Calculated properties

BaF2(110) [Fm-3m]/PtO2(110) [Pnnm] interface, lattice match 3 by r2SCAN+rVV10 -> ideal work of separation 0.846 J m-2, minimum interfacial distance 2.01 angstrom, interfacial dipole -2.73 eV
I41/amd LuVO4(100) on I41/amd ScVO4(100) by r2SCAN+rVV10 -> ideal work of separation 1.67 J m-2, minimum interfacial distance 2.14 angstrom, interfacial dipole -0.155 eV
Si(110) with a RuO2 overlayer by r2SCAN meta-GGA -> interface energy -5.55 J m-2
SnO(001) [P4/nmm]/BaWO4(001) [I41/a] interface by r2SCAN+rVV10 -> ideal work of separation 0.407 J m-2, minimum interfacial distance 3.18 angstrom, interfacial dipole 0.118 eV
Fm-3m K2Te(110) on Aem2 Bi2TeO5(100) by r2SCAN+rVV10 -> ideal work of separation 0.387 J m-2, minimum interfacial distance 2.72 angstrom, interfacial dipole -0.478 eV
AlSb(110) [F-43m] on an Y2Si2O7(110) [C2/m] substrate by r2SCAN+rVV10 with HSE06 band edges -> valence band offset (AlSb relative to Y2Si2O7) 4.13 eV, conduction band offset (AlSb relative to Y2Si2O7) -0.937 eV
interface between Ti3Ga and a-HfSiO4 by r2SCAN meta-GGA (remark: a learned potential made the glass; this method failed a lab check: effective work function on HfO₂) -> effective work function 3.87 eV
InAs/In0.5Al0.5As on InP(001) by HSE06 with spin–orbit coupling -> conduction band offset (In0.5Al0.5As relative to InAs) 0.694 eV, valence band offset (InAs relative to In0.5Al0.5As) 0.417 eV, theoretical Eg(InAs) 0.319 eV, theoretical Eg(In0.5Al0.5As) 1.43 eV
V4N [P3121] by r2SCAN meta-GGA -> enthalpy of formation -0.58 eV per atom
ZnS(001) with a NiGe overlayer by r2SCAN with HSE06 band edges (remark: this method failed a lab check: a barrier's change between two contacts on one III–V crystal; this method failed a lab check: a barrier's change between two nitrides or other such compounds on Si or Ge) -> electron Schottky barrier 1.56 eV, hole Schottky barrier 1.80 eV
SnS2(0001) [P-3m1] on an InN(11-20) [P63mc] substrate, lattice match 3 by r2SCAN+rVV10 with HSE06 band edges -> valence band offset (SnS2 relative to InN) -1.34 eV, conduction band offset (SnS2 relative to InN) 0.262 eV
In0.5Ga0.5As0.5625P0.4375/Al0.875Ga0.125As on GaAs(001) by HSE06 with spin–orbit coupling -> conduction band offset (Al0.875Ga0.125As relative to In0.5Ga0.5As0.5625P0.4375) 0.320 eV, valence band offset (In0.5Ga0.5As0.5625P0.4375 relative to Al0.875Ga0.125As) 0.383 eV, theoretical Eg(In0.5Ga0.5As0.5625P0.4375) 1.26 eV, theoretical Eg(Al0.875Ga0.125As) 1.96 eV